First-principles data

BaMg2P2 in P-3m1, no. 164, +2.4% biaxial strain in the (10-10) plane by PBE+D3(BJ) -> energy relative to the unstrained cell 9.433 meV/atom, mean in-plane stress, positive in tension 2.580 GPa
La2FeAlO6 in R-3, no. 148, +0.8% biaxial strain in the (0001) plane by PBEsol (remark: doubtful: the cell may not be fully relaxed) -> energy relative to the unstrained cell 6.833 meV/atom, mean in-plane stress, positive in tension 3.942 GPa
MgTa2O6 in P42/mnm, -0.8% uniaxial strain along [001] by SevenNet-0 (machine-learned potential) -> energy relative to the unstrained cell 0.613 meV/atom, uniaxial stress, positive in tension -2.091 GPa
PdIn in Pm-3m, +2% biaxial strain in the (001) plane by PET-MAD-S 1.6 (machine-learned potential) -> energy relative to the unstrained cell 1.908 meV/atom, mean in-plane stress, positive in tension 1.010 GPa